We ran PBEsol+DMFT at 600 K with a fixed double counting, paramagnetic on CrFe2AlGe2 [Cmmm, #65] (double counting: fixed, kelvin: 600) and found that its paramagnetic DMFT band gap is 0.0 eV, its DMFT quasiparticle mass enhancement m*/m_b is 3.2, its linear specific-heat coefficient γ (DMFT, per f.u.) is 86.1 mJ/(mol K²), its DMFT local moment m_loc on long timescales is 1.7 Bohr magnetons and its DMFT instantaneous local magnetic moment is 2.55 Bohr magnetons.